DFT results

When orthorhombic neodymium manganite is calculated with r2SCAN+U, the average phonon frequency is 323 cm-1, the equivalent Debye temperature for the first phonon frequency moment is 620 K, the maximum phonon gap width Δω_max is 0 cm-1, the zero-point energy (ZPE) is 60.1 meV atom⁻¹ and the constant-volume specific heat capacity at 298 K is 0.404 J g⁻¹ K⁻¹. When Bi2FeInO6 [R3] (at 300 K) is calculated with r2SCAN+U, the phonon thermal conductivity is 2.9 W m⁻¹ K⁻¹, the κ_L (isotopically pure) is 3.0 W m⁻¹ K⁻¹, the phonon thermal conductivity for a grain size of 100 nm is 2.1 W m⁻¹ K⁻¹, the lattice thermal diffusivity is 1.2 mm²/s, the C_V is 2.55 MJ/(m³ K) and the heat-capacity-weighted anharmonic linewidth (% of frequency) is 5.2. We ran DFT (r2SCAN) on NaDy(SO4)2·H2O [P3121] (remark: has imaginary modes; without LO-TO splitting) and found that its highest-frequency Γ mode without LO–TO splitting is 3806 cm-1. We ran DFT (r2SCAN) on Sr₂GeAsN [P2₁/m, #11] (temp. 600 K) and found that its intragrain lattice thermal conductivity along a for a grain size of 100 nm is 1.0 W m⁻¹ K⁻¹, its lattice contribution to the thermal conductivity along b within one grain of size 100 nm is 1.4 W m⁻¹ K⁻¹ and its c-axis κ_ph within one 100 nm crystallite is 0.94 W m⁻¹ K⁻¹.